Q: What does r2SCAN give for neutral interstitial silver (Agᵢ) in RbAgInCl₆ (space group C2) (calculated in a cell of 27 atoms) (remark: doubtful: the average over energy may be far from the value at the Fermi level itself, and can even change the other way)?
A: The electronic density of states near the Fermi level (within about 0.4 eV) is 0.410 states/eV per atom.

Task: estimate the vdW-DF3-opt1 result for D024 TiPt3 (space group P63/mmc).
Answer: electronic density of states near the Fermi level (within about 0.4 eV) 0.563 states/eV per atom

Q: What does HLE17 give for SrYGa (space group P4/nmm)?
A: The electronic density of states near the Fermi level (within about 0.4 eV) is 0.629 states/eV per atom.

Task: estimate the PBEsol result for a neutral rhodium-site vacancy (V(Rh)) (site 1 of 4) in Rh₈Pt₃ (space group C2/m) (calculated in a cell of 33 atoms).
Answer: electronic density of states near the Fermi level (within about 0.4 eV) 1.446 states/eV per atom